Relaxed structures from a DFT study of Ta on Si's site at the C core of the 30° Shockley partial in SiC (F-43m)

They can include metastable forms and reference structures, such as a clean host or a free molecule. Learned potentials proposed many of the starting structures, and made any amorphous part.

The defect in the dipole's cell (C288Si287Ta, net moment 1 μB), relaxed in r2SCAN:
576
Lattice="16.4965 -15.1155 0.7512 15.6266 15.1155 -0.6638 0 0 12.3218" pbc="T T T"
C 9.618 7.244 -0.273
Si 20.344 5.347 -0.168
C 20.325 7.227 -0.173
Si 11.412 7.861 -0.189
Si 22.095 7.865 -0.23
C 11.427 9.754 -0.168
C 16.856 2.197 -0.056
Si 13.276 2.826 -0.093
Si 18.62 2.831 -0.081
C 13.228 4.713 -0.143
C 18.576 4.714 -0.125
Si 15.008 5.338 -0.122
C 14.99 7.225 -0.132
Si 16.77 7.849 -0.128
C 16.774 9.736 -0.102
Si 13.222 10.373 -0.106
Si 18.552 10.357 -0.12
C 18.577 12.244 -0.065
Si 11.633 0.306 0.035
C 13.269 12.263 -0.035
Si 15.067 12.897 -0.015
C 9.904 -0.338 0.09
Si 9.961 -2.226 0.214
Si 20.633 -2.186 0.178
C 22.521 -5.33 0.318
C 24.322 -2.758 0.333
Si 8.24 -4.775 0.363
Si 24.316 -4.678 0.387
C 8.231 -2.923 0.353
C 6.461 -5.382 0.451
Si 4.726 -2.264 0.579
Si 26.149 -2.173 0.653
C 4.771 -0.395 0.8
Si 3.071 0.309 0.771
C 31.678 -0.322 0.851
Si 29.925 0.318 0.9
C 3.256 2.208 0.924
C 26.302 -0.285 0.956
Si 5.071 2.851 1.015
Si 26.524 2.894 1.137
C 5.102 4.736 1.075
C 26.547 4.765 1.167
Si 6.914 5.332 1.193
Si 8.713 7.88 1.241
C 8.779 2.163 1.322
C 24.753 2.347 1.256
C 10.53 4.708 1.329
Si 22.997 5.388 1.285
C 22.985 7.256 1.292
Si 10.568 2.814 1.385
Si 21.273 2.845 1.4
C 15.906 4.71 1.426
C 21.238 4.728 1.364
Si 12.319 5.337 1.381
Si 17.68 5.338 1.416
C 12.308 7.228 1.365
C 17.659 7.221 1.408
Si 19.434 7.845 1.38
Si 14.096 7.852 1.405
C 14.107 9.743 1.433
C 19.43 9.724 1.403
Si 15.893 10.368 1.449
C 23.088 -0.309 1.489
Si 19.601 0.32 1.549
C 14.182 2.196 1.469
C 19.518 2.205 1.464
Si 15.954 2.825 1.471
C 15.933 12.259 1.512
Si 17.719 12.894 1.503
C 12.516 -0.323 1.602
C 17.846 -0.318 1.58
Si 8.955 0.288 1.581
Si 14.275 0.31 1.572
Si 24.727 0.529 1.591
C 14.402 -12.902 1.695
Si 16.185 -12.271 1.676
C 16.233 -10.381 1.733
Si 18.019 -9.753 1.748
C 14.448 -5.347 1.747
Si 16.221 -4.719 1.735
C 16.174 -2.834 1.683
Si 12.603 -2.208 1.693
Si 17.943 -2.202 1.681
Si 12.692 -9.736 1.778
C 12.693 -7.856 1.793
C 18.034 -7.863 1.767
Si 14.467 -7.23 1.763
Si 19.821 -7.234 1.804
C 19.812 -5.344 1.781
Si 10.886 -4.729 1.804
Si 21.599 -4.709 1.829
C 10.846 -2.846 1.76
C 21.558 -2.821 1.762
Si 23.334 -2.157 1.784
C 23.42 -7.876 1.921
Si 9.136 -7.242 1.887
C 9.121 -5.37 1.895
Si 7.342 -2.307 1.915
C 7.341 -0.478 1.886
C 25.222 -5.325 1.964
Si 5.577 -4.779 2.02
Si 27.028 -4.723 2.112
C 5.586 -2.918 2.067
C 27.066 -2.832 2.189
Si 28.883 -2.215 2.264
C 2.181 -0.324 2.291
Si 0.435 0.316 2.332
Si 5.755 0.294 2.304
C 29.027 -0.322 2.417
Si 27.295 0.324 2.505
C 5.966 2.18 2.549
C 27.379 2.224 2.646
Si 25.663 5.385 2.728
Si 7.81 2.752 2.793
Si 23.892 2.947 2.824
C 7.813 4.671 2.771
C 23.879 4.798 2.813
Si 9.609 5.324 2.842
C 9.61 7.231 2.808
C 22.165 2.224 2.94
C 13.223 4.707 2.938
Si 20.345 5.346 2.913
C 14.989 7.223 2.948
C 20.326 7.225 2.908
Si 11.405 7.856 2.892
Si 22.098 7.858 2.853
C 11.421 9.752 2.913
Si 22.224 0.332 3.039
C 11.486 2.184 2.964
C 16.858 2.197 3.022
Si 13.269 2.819 2.989
Si 18.621 2.83 2.998
C 18.576 4.713 2.955
Si 15.005 5.335 2.959
Si 16.77 7.849 2.953
C 16.776 9.738 2.979
Si 13.216 10.372 2.975
Si 18.556 10.362 2.961
C 13.257 12.264 3.048
C 18.589 12.254 3.016
C 15.191 -0.321 3.118
C 20.488 -0.31 3.116
Si 11.595 0.299 3.126
Si 16.945 0.312 3.104
Si 15.054 12.897 3.067
C 17.06 -12.903 3.206
Si 18.857 -12.273 3.224
C 13.511 -2.84 3.233
C 18.856 -2.831 3.246
Si 15.271 -2.206 3.208
C 9.822 -0.348 3.207
Si 13.529 -12.265 3.254
C 13.569 -10.376 3.303
C 18.908 -10.381 3.289
Si 15.348 -9.749 3.282
C 15.357 -7.861 3.3
Si 11.804 -7.235 3.343
Si 17.137 -7.234 3.302
C 11.787 -5.357 3.329
C 17.123 -5.346 3.285
Si 13.553 -4.722 3.286
Si 18.903 -4.718 3.303
Si 9.95 -2.227 3.306
Si 20.63 -2.193 3.263
Si 20.702 -9.75 3.352
C 10.034 -7.866 3.401
C 20.722 -7.857 3.361
Si 22.518 -7.233 3.433
C 22.523 -5.326 3.398
C 24.331 -2.748 3.41
C 6.461 -5.389 3.539
Si 8.229 -4.759 3.459
Si 24.319 -4.675 3.467
C 8.202 -2.87 3.473
Si 4.748 -2.244 3.644
Si 26.178 -2.185 3.731
C 4.861 -0.346 3.801
Si 3.103 0.307 3.847
C 31.647 -0.322 3.935
C 26.417 -0.318 4.047
Si 29.9 0.318 3.99
Si 24.772 0.527 3.955
C 3.247 2.205 4.007
Si 5.059 2.827 4.079
C 5.1 4.72 4.147
Si 26.538 2.9 4.22
C 26.553 4.768 4.247
C 24.782 2.341 4.341
Si 6.906 5.324 4.272
Si 8.709 7.875 4.321
C 8.749 2.124 4.413
C 10.519 4.692 4.41
C 21.236 4.726 4.444
Si 22.996 5.385 4.373
C 12.303 7.221 4.444
C 22.987 7.247 4.374
C 14.187 2.195 4.546
C 19.515 2.204 4.544
Si 10.553 2.793 4.468
Si 15.957 2.825 4.55
Si 21.27 2.845 4.483
C 15.907 4.71 4.505
Si 12.312 5.328 4.461
Si 17.681 5.337 4.495
C 17.659 7.22 4.488
Si 14.092 7.848 4.485
Si 19.434 7.844 4.46
C 14.104 9.739 4.512
C 19.429 9.724 4.484
Si 15.89 10.366 4.528
C 23.196 -0.273 4.595
Si 14.291 0.308 4.638
Si 19.591 0.32 4.637
C 15.926 12.257 4.588
Si 17.709 12.893 4.577
C 12.544 -0.33 4.657
C 17.84 -0.318 4.662
C 14.392 -12.901 4.776
Si 16.178 -12.269 4.758
C 16.229 -10.379 4.815
Si 18.016 -9.75 4.829
C 18.033 -7.86 4.848
Si 14.467 -7.23 4.844
C 14.449 -5.347 4.828
Si 16.221 -4.719 4.816
C 10.867 -2.865 4.825
C 16.174 -2.834 4.764
C 21.574 -2.808 4.843
Si 12.616 -2.215 4.764
Si 17.941 -2.202 4.762
Si 8.926 0.25 4.797
Si 12.695 -9.735 4.859
C 12.695 -7.856 4.874
Si 19.821 -7.23 4.886
C 19.815 -5.338 4.863
Si 10.895 -4.745 4.875
Si 21.604 -4.702 4.91
Si 23.363 -2.139 4.872
C 23.416 -7.882 5
Si 9.142 -7.263 4.956
C 9.137 -5.404 4.954
C 25.218 -5.329 5.045
Si 5.576 -4.778 5.1
Si 7.341 -2.312 5.096
Si 27.023 -4.727 5.198
C 5.577 -2.91 5.151
C 27.058 -2.834 5.282
C 2.167 -0.325 5.345
Si 28.872 -2.21 5.352
Si 0.427 0.316 5.397
Si 5.705 0.286 5.391
C 28.997 -0.315 5.519
Si 27.245 0.337 5.605
C 5.953 2.176 5.623
C 7.335 -0.5 5.667
C 27.376 2.23 5.733
C 7.808 4.672 5.85
Si 25.661 5.379 5.809
Si 7.799 2.756 5.872
Si 23.897 2.903 5.894
C 23.883 4.773 5.89
Si 9.606 5.322 5.922
C 9.608 7.229 5.888
Si 22.097 7.851 5.93
C 11.504 2.183 6.038
C 22.162 2.224 6.016
C 13.226 4.71 6.017
C 18.576 4.712 6.036
Si 15.007 5.336 6.038
Si 20.344 5.343 5.993
C 14.988 7.223 6.028
C 20.325 7.221 5.987
Si 16.768 7.848 6.033
Si 11.405 7.853 5.972
C 11.422 9.747 5.993
Si 18.548 10.358 6.039
Si 22.258 0.343 6.103
C 16.859 2.197 6.103
Si 13.277 2.824 6.065
Si 18.621 2.83 6.079
C 16.77 9.734 6.058
Si 13.216 10.369 6.054
C 18.564 12.244 6.092
C 13.26 12.26 6.125
Si 15.055 12.896 6.146
C 9.978 -0.369 6.246
C 15.189 -0.32 6.201
C 20.503 -0.304 6.181
Si 11.673 0.296 6.185
Si 16.944 0.311 6.186
C 17.054 -12.903 6.284
Si 13.525 -12.265 6.338
Si 18.85 -12.273 6.302
C 13.511 -2.839 6.315
C 18.857 -2.829 6.325
Si 15.272 -2.205 6.29
Si 20.632 -2.187 6.339
C 13.567 -10.375 6.386
C 18.904 -10.382 6.368
Si 20.701 -9.763 6.428
Si 15.346 -9.748 6.364
C 15.356 -7.86 6.382
C 20.721 -7.865 6.441
Si 11.803 -7.237 6.426
Si 17.136 -7.233 6.384
C 11.786 -5.359 6.413
C 17.123 -5.345 6.366
Si 13.553 -4.723 6.368
Si 18.903 -4.715 6.384
Si 9.995 -2.259 6.373
C 10.032 -7.869 6.485
Si 22.516 -7.238 6.513
C 22.52 -5.331 6.479
Si 8.261 -4.83 6.518
Si 24.315 -4.68 6.548
C 8.281 -3.008 6.508
C 24.321 -2.759 6.494
C 6.469 -5.404 6.609
Si 4.705 -2.241 6.706
Si 26.148 -2.173 6.815
C 4.722 -0.343 6.817
Si 3.033 0.312 6.915
C 31.656 -0.323 7.009
C 26.302 -0.286 7.117
Si 29.912 0.318 7.06
C 3.232 2.207 7.087
Si 5.056 2.812 7.152
C 5.099 4.709 7.231
Si 26.524 2.893 7.3
C 26.547 4.763 7.332
C 7.372 -0.516 7.418
C 24.752 2.346 7.418
Si 6.907 5.32 7.353
Si 22.997 5.383 7.446
Si 8.709 7.874 7.401
C 8.791 2.142 7.471
Si 10.574 2.809 7.54
C 10.529 4.702 7.487
C 21.238 4.726 7.525
Si 12.318 5.334 7.54
C 12.306 7.225 7.525
C 22.987 7.248 7.454
Si 19.435 7.845 7.538
C 14.19 2.197 7.627
C 19.518 2.204 7.625
Si 15.958 2.826 7.63
Si 21.273 2.844 7.561
C 15.908 4.711 7.585
Si 17.681 5.338 7.576
C 17.66 7.221 7.567
Si 14.094 7.85 7.566
C 14.103 9.74 7.593
C 19.431 9.724 7.558
Si 15.888 10.365 7.608
C 17.847 -0.317 7.742
C 23.087 -0.31 7.651
Si 9.014 0.262 7.701
Si 14.297 0.31 7.729
Si 19.602 0.32 7.711
C 15.922 12.255 7.67
Si 17.703 12.888 7.656
Si 16.178 -12.269 7.839
C 16.175 -2.833 7.846
Si 17.943 -2.201 7.843
C 12.554 -0.326 7.752
Si 24.727 0.528 7.754
C 14.396 -12.901 7.857
C 16.229 -10.379 7.896
Si 18.015 -9.752 7.91
Si 12.691 -9.737 7.942
C 18.032 -7.862 7.929
Si 14.466 -7.23 7.926
C 14.448 -5.347 7.911
C 19.811 -5.344 7.943
Si 16.221 -4.718 7.898
C 10.872 -2.863 7.917
C 21.556 -2.821 7.924
Si 12.621 -2.212 7.851
Si 23.333 -2.158 7.946
C 12.693 -7.857 7.958
Si 9.144 -7.264 8.048
Si 19.819 -7.234 7.965
C 9.14 -5.407 8.05
Si 10.896 -4.744 7.963
Si 21.598 -4.71 7.99
Si 7.37 -2.327 7.989
C 23.416 -7.884 8.081
C 25.22 -5.329 8.125
Si 5.582 -4.779 8.162
C 5.596 -2.913 8.185
Si 27.025 -4.726 8.273
Si 5.787 0.24 8.266
C 27.064 -2.833 8.35
Si 28.88 -2.216 8.427
C 2.142 -0.33 8.429
Si 0.414 0.316 8.485
C 29.025 -0.322 8.582
Si 27.293 0.324 8.669
C 5.997 2.134 8.69
C 27.378 2.224 8.81
Si 7.834 2.748 8.94
C 7.817 4.667 8.926
Si 25.663 5.385 8.894
Si 23.892 2.947 8.987
C 23.879 4.799 8.977
Si 9.614 5.325 9
C 9.611 7.232 8.968
Si 22.097 7.862 9.011
C 11.503 2.191 9.118
C 22.165 2.224 9.102
Si 13.279 2.825 9.146
C 13.228 4.711 9.097
C 18.577 4.714 9.116
Si 15.008 5.337 9.118
Si 20.345 5.347 9.073
C 14.99 7.223 9.108
C 20.326 7.227 9.067
Si 16.77 7.848 9.112
Si 11.407 7.857 9.052
C 16.773 9.733 9.137
C 11.421 9.753 9.074
Si 13.217 10.372 9.137
Si 18.551 10.355 9.115
Si 22.224 0.332 9.202
C 16.859 2.198 9.183
Si 18.622 2.831 9.159
C 18.579 12.237 9.163
C 13.258 12.264 9.21
Si 15.056 12.896 9.229
C 9.883 -0.344 9.293
C 15.192 -0.319 9.286
C 20.487 -0.309 9.279
Si 11.631 0.304 9.256
Si 16.946 0.313 9.269
C 17.054 -12.903 9.368
Si 13.527 -12.265 9.417
Si 18.852 -12.275 9.38
Si 15.346 -9.748 9.446
C 17.122 -5.346 9.448
C 13.511 -2.837 9.401
C 18.855 -2.831 9.409
Si 9.964 -2.23 9.442
Si 15.272 -2.204 9.373
Si 20.629 -2.193 9.424
C 13.568 -10.376 9.467
C 18.905 -10.383 9.451
Si 20.7 -9.756 9.504
C 15.356 -7.86 9.464
C 20.722 -7.861 9.519
Si 11.803 -7.234 9.51
Si 17.136 -7.233 9.465
C 11.787 -5.355 9.499
Si 13.553 -4.721 9.451
Si 18.902 -4.717 9.465
C 10.034 -7.865 9.572
Si 22.518 -7.235 9.593
C 22.522 -5.327 9.559
Si 8.239 -4.771 9.585
Si 24.318 -4.675 9.627
C 8.222 -2.897 9.552
C 24.33 -2.748 9.571
C 6.462 -5.381 9.689
Si 4.735 -2.274 9.744
C 4.8 -0.415 9.739
Si 26.178 -2.185 9.893
Si 3.093 0.293 9.949
C 31.653 -0.323 10.101
Si 24.773 0.527 10.119
C 26.417 -0.318 10.21
Si 29.904 0.317 10.155
C 3.262 2.194 10.16
Si 5.072 2.837 10.206
C 5.108 4.724 10.299
Si 26.538 2.902 10.384
C 26.553 4.77 10.412
Si 6.919 5.328 10.43
C 24.782 2.341 10.504
Si 22.995 5.391 10.534
C 22.985 7.258 10.536
Si 8.713 7.879 10.481
C 8.794 2.161 10.561
Si 10.58 2.819 10.623
Si 21.269 2.847 10.645
C 10.534 4.711 10.569
C 21.236 4.729 10.606
Si 12.323 5.339 10.62
C 12.309 7.229 10.605
C 17.66 7.222 10.648
Si 19.436 7.848 10.62
Si 14.097 7.853 10.645
C 19.43 9.728 10.642
C 14.187 2.197 10.709
C 19.514 2.206 10.705
Si 15.957 2.826 10.712
C 15.908 4.711 10.667
Si 17.682 5.338 10.656
C 14.109 9.742 10.673
Si 15.895 10.367 10.688
C 15.937 12.258 10.748
Si 17.727 12.887 10.733
C 12.525 -0.322 10.825
C 17.838 -0.317 10.827
C 23.196 -0.273 10.757
Si 9.02 0.288 10.822
Si 14.281 0.311 10.805
Si 19.59 0.321 10.8
C 14.394 -12.902 10.939
Si 16.179 -12.27 10.92
C 16.173 -2.833 10.928
Si 12.606 -2.207 10.929
Si 17.94 -2.201 10.925
C 16.23 -10.38 10.977
Si 18.017 -9.751 10.991
Si 12.695 -9.733 11.023
C 12.694 -7.854 11.039
C 18.034 -7.861 11.009
Si 14.467 -7.229 11.008
Si 19.822 -7.232 11.045
C 14.448 -5.345 10.993
C 19.816 -5.34 11.023
Si 10.887 -4.73 11.04
Si 16.22 -4.718 10.979
C 10.85 -2.847 10.989
C 21.574 -2.808 11.004
Si 23.363 -2.139 11.033
Si 9.137 -7.244 11.122
C 9.123 -5.374 11.119
Si 21.605 -4.702 11.07
Si 7.365 -2.325 11.143
C 7.454 -0.529 11.056
C 23.42 -7.88 11.159
C 25.22 -5.326 11.205
Si 5.575 -4.764 11.254
C 5.578 -2.882 11.29
Si 27.026 -4.724 11.359
C 27.06 -2.833 11.444
Si 28.876 -2.209 11.515
C 2.21 -0.328 11.502
Ta 5.789 0.284 11.459
Si 0.451 0.313 11.558
C 29.003 -0.315 11.684
Si 27.248 0.336 11.767
C 6.017 2.299 11.805
C 27.378 2.229 11.894
Si 7.855 2.798 12.034
C 7.835 4.702 12.01
Si 25.658 5.388 11.972
Si 23.897 2.907 12.055
C 23.883 4.778 12.05
Si 9.623 5.342 12.082
C 11.5 2.193 12.203
C 22.162 2.226 12.177
C 20.504 -0.303 12.342
Si 16.937 0.312 12.35
Si 22.258 0.344 12.264
C 17.066 -12.906 12.443
C 15.176 -0.319 12.367
Si 13.527 -12.266 12.5
Si 18.864 -12.278 12.46
C 13.569 -10.376 12.547
C 18.911 -10.386 12.527
Si 15.348 -9.748 12.526
C 15.358 -7.861 12.543
Si 17.138 -7.233 12.545
C 17.124 -5.346 12.527
Si 13.548 -4.718 12.53
Si 18.904 -4.716 12.544
C 13.501 -2.834 12.479
C 18.858 -2.829 12.486
Si 15.265 -2.204 12.453
Si 20.706 -9.759 12.588
C 10.026 -7.853 12.649
C 20.724 -7.864 12.598
Si 11.799 -7.229 12.588
C 11.778 -5.348 12.576
Si 22.519 -7.236 12.673
